Simulation summary

With PET-OMat-S (machine-learned potential), we obtain for CdSeSn (Cmme) a highest Γ-point phonon frequency of the simulation cell of 123.7 cm^-1.
Calculations on SrCaTi2O6 (P4/mmm) (2 + 2 superlattice) with rigid-ion Morse (force field) yield a cell volume per atom of 11.7 Å³/atom.
With BEEF-vdW, we obtain for Mo2Nb3Ti2 (R-3m) an enthalpy of formation of -0.06 eV per atom.
Calculations on SSeY (Pmmn) (2 + 2 superlattice) with PBEsol yield an enthalpy of formation of -1.67 eV per atom.